Calculated properties

| Compound | Case | Theory | Remark | Result |
|---|---|---|---|---|
| CH$_{3}$C(ads) → CH$_{2}$C(ads) + H(ads) on Al-terminated NiAl(100) | - | r2SCAN+rVV10//rev-vdW-DF2 | not checked against measurements | reaction energy (each species adsorbed separately) -0.07 eV |
| elementary step SiHCl$_{3}$* → SiHCl$_{2}$* + Cl* on tetragonal WSi$_{2}$(112) (Si termination) with CH$_{3}$ pre-adsorbed at 4.8 per nm² | in-plane cell area 1.24 nm² | optB88-vdW//rev-vdW-DF2 | not checked against measurements; the surface itself rearranges; the layer rearranges into a higher form than its reference, and a lower one may exist | reaction energy (each species adsorbed separately) 0.24 eV |
| SiH$_{3}$Cl* → SiH$_{3}$* + Cl* step on Si-terminated TaSi$_{2}$(10$\bar{1}$2) at a N(CH$_{3}$)$_{2}$ precoverage of 3.9 nm⁻² | in-plane cell area 1.53 nm² | rev-vdW-DF2 | not checked against measurements; a pose with a barely broken bond is lower; an adsorbed state may be short-lived; the surface itself rearranges; the layer rearranges into a higher form than its reference, and a lower one may exist | reaction energy (each species adsorbed separately) -0.51 eV |
| cyclo[CCHCHCHCH]* -> CHCHCHCHC* on Al/Ru-terminated RuAl(110) | - | optB88-vdW//rev-vdW-DF2 | not checked against measurements | reaction energy (each species adsorbed separately) -0.36 eV |
| reaction Ti(N(CH3)2)3(Cp)* + H* → Ti(N(CH3)2)2(Cp)* + HN(CH3)2* on Si-terminated TiSi(210) (axes b < c < a) | - | optB88-vdW//rev-vdW-DF2 | this method puts whole depositions too far uphill | reaction energy (each species adsorbed separately) -1.67 eV |
| surface reaction Rh(CH$_{2}$CHCH$_{2}$)$_{3}$(ads) + O(ads) → Rh(CH$_{2}$CHCH$_{2}$)$_{2}$(ads) + CH$_{2}$CH(CH$_{2}$)O(ads) on Rh(100) | - | r2SCAN+rVV10//rev-vdW-DF2 | this method puts whole depositions too far uphill; a bond is so stretched that an adsorbate may be little more than its pieces | reaction energy (each species adsorbed separately) -0.15 eV |
| Al(CH$_{3}$)$_{2}$Cl$_{2}$(ads) → Al(CH$_{3}$)$_{2}$Cl(ads) + Cl(ads) on Al-terminated Ni$_{2}$Al$_{3}$(10$\bar{1}$1) | - | r2SCAN+rVV10//rev-vdW-DF2 | this method puts whole depositions too far uphill | reaction energy (each species adsorbed separately) -0.33 eV |
| reaction SiClOC(CH$_{3}$)(CHC(CH$_{3}$)(O))* → SiOC(CH$_{3}$)(CHC(CH$_{3}$)(O))* + Cl* at the Sc/Si-terminated ScSi(010) surface, with lattice constants c < a < b | - | rev-vdW-DF2 | not checked against measurements | reaction energy (each species adsorbed separately) -0.84 eV |
| hydrogenated amorphous SiC with 42 atomic percent hydrogen (simulated as Si$_{40}$C$_{44}$H$_{60}$) | reaction Si-C + H2S → Si-SH + H-C of one molecule with one Si-C bond, one Si–C bond (1.9 Å, chosen for a low saddle-point energy), Si under attack 4-fold coordinated by C, leaving C 4-fold by Si at 86°, 121° and 122° to the bond | rev-vdW-DF2 on r2SCAN+rVV10 geometries | the same calculation in r2SCAN+rVV10 missed its lab check on reaction energies; the glass is a bond-switching model | reaction energy (from the free gas and the empty glass, negative if favourable) 1.26 eV |
| fluorine loss from adsorbed NiF$_{2}$ (NiF$_{2}$* → NiF* + F*) on the Ni/Si-terminated NiSi(010) slab with bulk axes b < a < c | - | optB88-vdW//rev-vdW-DF2 | this method puts whole depositions too far uphill | reaction energy (each species adsorbed separately) -1.49 eV |
| amorphous La2Hf2O7 | reaction Hf-O + HF → Hf-F + H-O of one molecule with one Hf-O bond, at one 2.27 Å bond picked for a low transition state, with the attacked Hf bonded to 6 O, and the leaving O to 2 Hf and 2 La at angles of 90°, 97° and 171° to the bond | rev-vdW-DF2 on r2SCAN+rVV10 geometries | the same calculation in r2SCAN+rVV10 missed its lab check on reaction energies; a learned potential made the glass; other bonds change too; the search is unsure in glasses with a metal; the molecule falls apart with no barrier; the attacked bond doesn't fully break | reaction energy (from the free gas and the empty glass, negative if favourable) -1.29 eV |
| a-Ga$_{2}$O$_{3}$ | reaction Ga-O + HCl → Ga-Cl + H-O of one molecule with one Ga-O bond, attack on Ga bonded to 4 O, cleaving one typical 1.85 Å bond to O that links 3 Ga, at 113° and 130° to that bond | PBE0-D3(BJ) on r2SCAN+rVV10 geometries | the same calculation in r2SCAN+rVV10 missed its lab check on reaction energies; a learned potential made the glass; other bonds change too; the search is unsure in glasses with a metal; the molecule falls apart with no barrier; the attacked bond doesn't fully break; includes a lasting rearrangement of the glass | reaction energy (from the free gas and the empty glass, negative if favourable) 0.34 eV |
| Ni(111) whose terrace holds 4.8 Cl atoms per nm² | etch step *NiCl + *Cl → NiCl2(g) (the Ni is an adatom, and takes Cl from the terrace), surface area of 0.83 nm² per cell | rev-vdW-DF2//r2SCAN+rVV10 | not checked against measurements; another form of the site takes a further ligand with no barrier; the open-shell product is less sure | reaction energy (to the separated products) 2.55 eV |
| bare GaP (110) surface | reaction In(CH3)3(g) → In(CH3)2* + CH3* (dissociative adsorption; In(CH3)2 goes to the P atom and CH3 to the Ga atom) at two bonded surface atoms (bare Ga and bare P), in-plane supercell area of 1.25 nm² | rev-vdW-DF2//r2SCAN+rVV10 | not checked against measurements | reaction energy (from the separated reactants to the product) -1.60 eV |
| a-Ta$_{2}$O$_{5}$ | reaction Ta-O + HBr → Ta-Br + H-O of one molecule with one Ta-O bond, representative scissile bond of 1.93 Å, attacked Ta center 5-fold coordinated by O, departing O 2-fold by Ta with a bond angle of 135° | r2SCAN+rVV10 | this method missed its lab check on reaction energies; a learned potential made the glass; other bonds change too; the search is unsure in glasses with a metal; the molecule falls apart with next to no barrier; the attacked bond doesn't fully break; includes a lasting rearrangement of the glass | reaction energy (from the free gas and the empty glass, negative if favourable) 1.56 eV |
| reaction Ti(CH3)2Cp2* + H* → Ti(CH3)Cp2* + CH4* on Si/Ti-terminated Ti5Si3(0001) | - | RPBE//rev-vdW-DF2 | this method puts whole depositions too far uphill; the program warned about an electronic state; an adsorbate's ring lies on the surface, and has nearly left its metal | reaction energy (each species adsorbed separately) -0.38 eV |